Q: What does r2SCAN+rVV10 give for the reaction Ga-O + H2 → Ga-H + H-O of one molecule with one Ga-O bond in amorphous phase of Ga$_{2}$O$_{3}$ (initial state with the molecule next to one typical site: 1.84 Å bond, target Ga with 5 O neighbors, leaving O with 3 Ga neighbors, angles to the bond 99° and 129°) (remark: a learned potential made the glass)?
A: The d(Ga–O) between the attacked and leaving atoms is 1.85 angstrom, the Ga–H attack distance (target atom to the attacking atom of the molecule) is 3.07 angstrom, the distance d(H–H) between the molecule's attacking atom and the atom being transferred is 0.75 angstrom and the interatomic distance between the departing O and the migrating H is 2.89 angstrom.